monoclinic Nb₂NiTaW₄ in C2/m, no. 12 | PET-OMat-S (machine-learned potential) | volume: 16.4 Å³ per atom